[mTASK] sodalite-type Ca4Al6O13, point defect Ag_Ca, 1 in 8: net spin magnetic moment per cell = 1 Bohr magnetons, maximum spin magnetic moment on a single atom = 0.398 Bohr magnetons
[GGA-PBEsol] Ru2Co2PtAl5 [P4mm], neutral Al vacancy (site 1 of 5), 40-atom cell (remark: doubtful): net spin magnetic moment per cell = 0.000 Bohr magnetons
[r²SCAN] Ag3NbS2Se2 [Cmm2], Mo substituting for Nb, 1 in 4: net spin magnetic moment per cell = 0.999 Bohr magnetons, maximum spin magnetic moment on a single atom = 0.809 Bohr magnetons
[optB88-vdW] YAlO3 [#62], point defect Cd_Y, 1 in 8: net spin magnetic moment per cell = 0.943 Bohr magnetons, maximum spin magnetic moment on a single atom = 0.099 Bohr magnetons
[PBEsol+SOC] Cs3ReO4 [#121], point defect Ba_Cs (site 1 of 2), 1 in 12: net spin magnetic moment per cell = 0.945 Bohr magnetons, maximum spin magnetic moment on a single atom = 0.306 Bohr magnetons, largest absolute orbital contribution to an atom's magnetic moment = 0.062 Bohr magnetons
[GGA-PBEsol] Ba2InTaO6 [Fm-3m], Sc substituting for Ba, 1 in 8: net spin magnetic moment per cell = 1 Bohr magnetons, maximum spin magnetic moment on a single atom = 0.313 Bohr magnetons
[BLYP] ordered Hg0.5Zn0.5C2N2S2 [#1], neutral point defect C_N, 28-atom cell: net spin magnetic moment per cell = 1 Bohr magnetons, maximum spin magnetic moment on a single atom = 0.265 Bohr magnetons
[r²SCAN] Na3InP2O8 [#12], point defect N_O (site 3 of 3), 1 in 24: net spin magnetic moment per cell = 1 Bohr magnetons, maximum spin magnetic moment on a single atom = 0.557 Bohr magnetons
[GGA-PBEsol] Y3NO3 [#166], neutral point defect V_Y (next to 2 N and 4 O), 28-atom cell (remark: doubtful: the moment doesn't fit the electron count, so bands are partly filled on this k-mesh): net spin magnetic moment per cell = 2.489 Bohr magnetons, maximum spin magnetic moment on a single atom = 0.669 Bohr magnetons
[r²SCAN] TiSiC2 [#115], point defect P_C, 12.5% P: net spin magnetic moment per cell = 0.984 Bohr magnetons, maximum spin magnetic moment on a single atom = 0.144 Bohr magnetons
[GGA-PBEsol] chalcopyrite CuAlSe2 [#122], point defect Nb_Cu, 1 in 10: net spin magnetic moment per cell = 3.926 Bohr magnetons, maximum spin magnetic moment on a single atom = 1.945 Bohr magnetons
[r²SCAN] Sr4RuGaO8 [#65], neutral point defect V_Sr (site 1 of 2), 28-atom cell (remark: not the ground state): net spin magnetic moment per cell = 4 Bohr magnetons, maximum spin magnetic moment on a single atom = 1.244 Bohr magnetons
[HSE] YMnCo4 [#216], neutral point defect V_Y, 24-atom cell (remark: doubtful): net spin magnetic moment per cell = 43.16 Bohr magnetons
[SCAN+rVV10] In2MnZr2S6 [#12], neutral point defect Cu_i, 33-atom cell (remark: not the ground state): net spin magnetic moment per cell = 14.04 Bohr magnetons, maximum spin magnetic moment on a single atom = 4.350 Bohr magnetons
[HSEsol] Fe2O3 [#167], point defect Ge_Fe, 1 in 16: net spin magnetic moment per cell = 70 Bohr magnetons, maximum spin magnetic moment on a single atom = 4.132 Bohr magnetons
[GGA-PBEsol] ordered In0.5Ga0.25Al0.25N [#82], point defect Cd_In (site 1 of 2), 12.5% Cd (remark: doubtful: the moment doesn't fit the electron count, so bands are partly filled on this k-mesh): net spin magnetic moment per cell = 0.789 Bohr magnetons, maximum spin magnetic moment on a single atom = 0.111 Bohr magnetons
[r²SCAN] silver tetracyanoborate [P-43m], Zn on the B site, on 1 of 4 sublattice sites: net spin magnetic moment per cell = 1 Bohr magnetons, maximum spin magnetic moment on a single atom = 0.152 Bohr magnetons
[r²SCAN] RbAuI4O12 [#5], point defect Sn_I (site 1 of 2), 1 in 8 (remark: doubtful): net spin magnetic moment per cell = 0.000 Bohr magnetons, maximum spin magnetic moment on a single atom = 0.000 Bohr magnetons
[r²SCAN+rVV10] ilmenite-type NiTiO3, point defect Ba_Ti, 1 in 8 (remark: not the ground state): net spin magnetic moment per cell = 14 Bohr magnetons, maximum spin magnetic moment on a single atom = 1.647 Bohr magnetons
[HSE] In3GaP3Sb [Amm2], neutral P-on-Ga antisite, 32-atom cell (remark: doubtful): net spin magnetic moment per cell = 0.500 Bohr magnetons, maximum spin magnetic moment on a single atom = 0.105 Bohr magnetons
[r²SCAN+D3(BJ)-ATM] Rb3PtH5 [#127], neutral point defect Rb_i, 36-atom cell (remark: doubtful: the moment doesn't fit the electron count, so bands are partly filled on this k-mesh): net spin magnetic moment per cell = 0.527 Bohr magnetons, maximum spin magnetic moment on a single atom = 0.023 Bohr magnetons
[PBE0] In3Al3PAs5 [R3], Sn substituting for Al (site 3 of 3), 1 in 6 (remark: doubtful): net spin magnetic moment per cell = 0.996 Bohr magnetons
[r²SCAN+rVV10] Fe2Pt9Zn [P4/mmm], neutral Pt-on-Zn antisite, 48-atom cell (remark: doubtful): net spin magnetic moment per cell = 38.24 Bohr magnetons
[SOGGA] Ga2Te3 [I41md], As substituting for Te (2-fold site), 1 in 18: net spin magnetic moment per cell = 0.961 Bohr magnetons, maximum spin magnetic moment on a single atom = 0.320 Bohr magnetons
[HSE] alpha-CuInSe2, point defect Ru_In, 1 in 8: net spin magnetic moment per cell = 1 Bohr magnetons, maximum spin magnetic moment on a single atom = 0.934 Bohr magnetons
[r²SCAN] wurtzite-stannite Cu2ZnSiS4, point defect Sb_Si, 1 in 4: net spin magnetic moment per cell = 1 Bohr magnetons, maximum spin magnetic moment on a single atom = 0.161 Bohr magnetons
[HISS] ZrS2, Zr-site vanadium in a sheet, 25% V: net spin magnetic moment per cell = 1 Bohr magnetons
[r²SCAN] Na2Li2ZrO4 [C2/m], neutral Li vacancy, 27-atom cell: net spin magnetic moment per cell = 1 Bohr magnetons, maximum spin magnetic moment on a single atom = 0.192 Bohr magnetons
[GGA-PBEsol] Ruddlesden–Popper Sr3Ti2O7 [I4/mmm], Bi substituting for Ti, 1 in 8 (remark: doubtful): net spin magnetic moment per cell = 0.108 Bohr magnetons, maximum spin magnetic moment on a single atom = 0.018 Bohr magnetons
[r²SCAN] Na2LiTaS4 [#111], point defect W_Ta, 1 in 4: net spin magnetic moment per cell = 1 Bohr magnetons, maximum spin magnetic moment on a single atom = 0.639 Bohr magnetons
[AM05] TlTaF6 [#148], point defect Pb_Tl, 1 in 4: net spin magnetic moment per cell = 1 Bohr magnetons, maximum spin magnetic moment on a single atom = 0.212 Bohr magnetons
[r²SCAN] CsH2N [#1], neutral point defect V_Cs, 52-atom cell: net spin magnetic moment per cell = 1 Bohr magnetons